Computed values

Ba2CaMgAl2F14 in C2/c
functional: r²SCAN
NN Al–F separation: 1.77 Å
NN Mg–F separation: 1.95 Å
NN Ca–F separation: 2.22 Å
NN Ba–F separation: 2.65 Å

tetragonal gadolinium pyrosilicate (Gd₂Si₂O₇) in P4₁2₁2
functional: r²SCAN
NN Si–O separation: 1.62 Å
NN Gd–O separation: 2.23 Å

tetragonal Bi₂GdO₄Cl in P4/mmm
functional: r²SCAN
NN Bi–O separation: 2.23 Å
NN Gd–O separation: 2.40 Å
NN Bi–Cl separation: 3.40 Å

langasite-type CTAS
functional: r²SCAN
NN Si–O separation: 1.60 Å
NN Al–O separation: 1.76 Å
NN Ta–O separation: 1.98 Å
NN Ca–O separation: 2.36 Å

rhombohedral IrAuSe₂ in R-3m
functional: r²SCAN
NN Au–Se separation: 2.42 Å
NN Ir–Se separation: 2.49 Å

K2NiF4-type CoLaSrO₄ in I4mm
functional: r²SCAN+U
NN Co–O separation: 1.90 Å
NN La–O separation: 2.41 Å
NN Sr–O separation: 2.48 Å

MgSn(SO4)2 in C2/m
functional: r²SCAN
NN S–O separation: 1.45 Å
NN Mg–O separation: 2.00 Å
NN Sn–O separation: 2.57 Å

K2BaMo2O8 in R-3m
functional: r²SCAN
NN Mo–O separation: 1.76 Å
NN K–O separation: 2.68 Å
NN Ba–O separation: 2.74 Å

trigonal Zr₂HfC₃ in P-3m1
functional: r²SCAN
NN Hf–C separation: 2.33 Å
NN Zr–C separation: 2.35 Å

NaBaSbS3 in P21/c
functional: r²SCAN+rVV10
NN Sb–S separation: 2.42 Å
NN Na–S separation: 2.77 Å
NN Ba–S separation: 3.13 Å

cubic CaFrBO₃ in P2₁3
functional: r²SCAN
NN B–O separation: 1.39 Å
NN Ca–O separation: 2.35 Å
NN Fr–O separation: 3.22 Å

Li2MnSiO4 in Pmn21
functional: r²SCAN+U
NN Si–O separation: 1.64 Å
NN Li–O separation: 1.94 Å
NN Mn–O separation: 2.06 Å

zinc-blende GaSb in F-43m
functional: r²SCAN+rVV10
NN Ga–Sb separation: 2.64 Å

Na3CaMg3AlF14 in R-3m
functional: r²SCAN
NN Al–F separation: 1.81 Å
NN Mg–F separation: 1.96 Å
NN Ca–F separation: 2.19 Å
NN Na–F separation: 2.19 Å

monoclinic Sr₅BaTe₆ in C2/m
functional: r²SCAN+rVV10
NN Sr–Te separation: 3.30 Å
NN Ba–Te separation: 3.43 Å

tetragonal Al₂TeSe₂ in I4₁md
functional: r²SCAN+rVV10
NN Al–Se separation: 2.41 Å
NN Al–Te separation: 2.57 Å

pseudocubic Si3P4 in P-43m
functional: r²SCAN
NN Si–P separation: 2.27 Å

Mg2CdSe3 in Cc
functional: r²SCAN+rVV10
NN Mg–Se separation: 2.56 Å
NN Cd–Se separation: 2.64 Å

monoclinic zinc oxysulfate (Zn₃O(SO₄)₂) in P2₁/m
functional: r²SCAN
NN S–O separation: 1.46 Å
NN Zn–O separation: 1.91 Å

spinel CuRh2S4 in Fd-3m
functional: r²SCAN
NN Cu–S separation: 2.27 Å
NN Rh–S separation: 2.37 Å

Ag3VO4 in I-42m
functional: r²SCAN
NN V–O separation: 1.72 Å
NN Ag–O separation: 2.31 Å

monoclinic lead metavanadate (PbV₂O₆) in C2/m
functional: r²SCAN+rVV10
NN V–O separation: 1.63 Å
NN Pb–O separation: 2.41 Å

Sr2ZnAsN in P21/m
functional: r²SCAN
NN Zn–N separation: 1.90 Å
NN Zn–As separation: 2.45 Å
NN Sr–N separation: 2.48 Å

orthorhombic TiScAgS₄ in Imma
functional: r²SCAN
NN Ti–S separation: 2.43 Å
NN Ag–S separation: 2.48 Å
NN Sc–S separation: 2.56 Å